r2SCAN+rVV10 run on Ca4Al2Si2O11 (space group R-3c) finished: energy of formation = -3.35 eV per atom